compound	symmetry	system	functional	remark	result
In7Co3	Im-3m	-	PBEsol	-	D(E) averaged from about 0.4 eV below to about 0.4 eV above EF 0.934 states/eV per atom; spin polarization near EF -25.84 %; highest spin moment of any atom 0.393 μ_B
Cu3Ni	P4/mmm	(110) face, thickness t = 8.8 Å	r²SCAN	-	average nearest-neighbour interatomic distance 2.453 Å; distance between the top and bottom atomic planes of the slab 7.072 Å; minimum atomic pair distance r_min 2.413 Å
TaRh3	R-3m	(0001) surface, 17.7 Å film	HSE06	-	D(E) averaged from about 0.2 eV below to about 0.2 eV above EF 0.554 states/eV per atom
Zn3NiY	P2_1/m	-	r²SCAN	-	volume 16.7 Å³/atom
Ba2Sc2Au2Te3Se3	Pm	-	HSE06	-	enthalpy of formation -1.41 eV/atom
Sr2Pb2SiGe	Pmn21	-	MACE-MPA-0 (machine-learned potential)	-	volume 29.3 Å³/atom
Pd8V	I4/mmm	Au replacing Pd (Au_Pd) (next to 10 Pd and 2 V), 1/24 substitution	r2SCAN+SOC	-	D(E) averaged from about 0.4 eV below to about 0.4 eV above EF 0.973 states/eV per atom
Al3Zn3As2PS3	Cm	-	PBEsol	-	volume 20.7 Å³/atom
Co2Sc	P6_3/mmc	-	HSE03	-	D(E) averaged from about 0.4 eV below to about 0.4 eV above EF 0.397 states/eV per atom; spin polarization near EF 11.25 %; highest spin moment of any atom 1.894 μ_B
BiAu5Mg	P4/mmm	neutral vacant Au site (Va_Au) (10-fold site), 28-site supercell	optB88-vdW	-	D(E) averaged from about 0.4 eV below to about 0.4 eV above EF 0.382 states/eV per atom
Gd7RuI12	R-3	Br substituting for I (site 2 of 2), 8.33% Br	TASK	doubtful	total magnetic moment per cell 52 μ_B; highest spin moment of any atom 7.085 μ_B
antiperovskite CuCo3N	-	B replacing N (B_N), 1/8 substitution	PBEsol+DMFT	-	largest long-lived d-shell local moment in the paramagnetic state 0.933 μ_B; largest instantaneous d-shell magnetic moment 1.617 μ_B
Bi2MgTe4	R-3m	atomically thin sheet, 2-layer	GAM	-	electron effective mass 0.10 mₑ
LaScVAsO8	I-4m2	-	LDA	-	threshold energy for strong absorption (10 per micrometer) 3.710 eV; R at 589 nm 15.15 %; refractive index at 589 nm 2.275; k at 589 nm 0.000; refractive index at 193 nm 2.261; k at 193 nm 1.346
HfZrVS6	-	In substituting for V in a sheet, 1 in 4	r²SCAN	-	work function Φ 6.49 eV
Pd7MgAs2Te2	I4/mmm	Se replacing Te (Se_Te), 1/4 substitution	r²SCAN	-	substitutional energy 0.23 eV